DFT results

According to r2SCAN, Ba3 Ca1 Sn3 (Cmcm, #63) has a free-carrier plasma frequency of 0.79 eV, a root-mean-square Fermi velocity of 2.94 ×10⁵ m/s, a ρ0λ product of 244 ×10⁻¹⁶ Ω m², a ħω_p,min of 0.54 eV, a maximum plasma energy ħω_p of 1.08 eV and a figure of merit ρλ along the optimal transport axis of 134 ×10⁻¹⁶ Ω m². According to r2SCAN, Bi1 In2 Pd8 (P4/mmm, #123) has a free-carrier plasma frequency of 4.18 eV, a root-mean-square Fermi velocity of 6.84 ×10⁵ m/s, a ρ0λ product of 21.2 ×10⁻¹⁶ Ω m², a ħω_p,min of 4.17 eV, a maximum plasma energy ħω_p of 4.18 eV and a figure of merit ρλ along the optimal transport axis of 20.6 ×10⁻¹⁶ Ω m². According to r2SCAN, Ag1 Al3 Mg1 (P21/m, #11) has a free-carrier plasma frequency of 5.77 eV, a root-mean-square Fermi velocity of 8.98 ×10⁵ m/s, a ρ0λ product of 14.5 ×10⁻¹⁶ Ω m², a ħω_p,min of 5.48 eV, a maximum plasma energy ħω_p of 6.03 eV and a figure of merit ρλ along the optimal transport axis of 14.0 ×10⁻¹⁶ Ω m². According to r2SCAN, ZrAuGaAl (Pmmm) has a free-carrier plasma frequency of 5.12 eV, a root-mean-square Fermi velocity of 6.75 ×10⁵ m/s, a ρ0λ product of 13.8 ×10⁻¹⁶ Ω m², a ħω_p,min of 4.75 eV, a maximum plasma energy ħω_p of 5.54 eV and a figure of merit ρλ along the optimal transport axis of 11.4 ×10⁻¹⁶ Ω m². At the r2SCAN level, Cu2 Ga4 Ti3 (C2/m, #12) shows a free-carrier plasma frequency of 3.09 eV, a root-mean-square Fermi velocity of 3.42 ×10⁵ m/s, a ρ0λ product of 19.0 ×10⁻¹⁶ Ω m², a ħω_p,min of 2.24 eV, a maximum plasma energy ħω_p of 4.25 eV and a figure of merit ρλ along the optimal transport axis of 11.5 ×10⁻¹⁶ Ω m². According to r²SCAN+rVV10, La2Y2S3 (C2/m) has a free-carrier plasma frequency of 2.89 eV, a root-mean-square Fermi velocity of 3.93 ×10⁵ m/s, a ρ0λ product of 24.7 ×10⁻¹⁶ Ω m², a ħω_p,min of 2.28 eV, a maximum plasma energy ħω_p of 3.38 eV and a figure of merit ρλ along the optimal transport axis of 18.7 ×10⁻¹⁶ Ω m². At the r2SCAN level, Ru4Ga3B2 (P4/mmm) shows a free-carrier plasma frequency of 3.36 eV, a root-mean-square Fermi velocity of 4.39 ×10⁵ m/s, a ρ0λ product of 21.1 ×10⁻¹⁶ Ω m², a ħω_p,min of 2.73 eV, a maximum plasma energy ħω_p of 4.34 eV and a figure of merit ρλ along the optimal transport axis of 12.6 ×10⁻¹⁶ Ω m². At the r2SCAN level, Sc4 Se2 Si1 (Cmcm, #63) shows a free-carrier plasma frequency of 2.32 eV, a root-mean-square Fermi velocity of 2.65 ×10⁵ m/s, a ρ0λ product of 25.4 ×10⁻¹⁶ Ω m², a ħω_p,min of 1.85 eV, a maximum plasma energy ħω_p of 2.61 eV and a figure of merit ρλ along the optimal transport axis of 20.6 ×10⁻¹⁶ Ω m².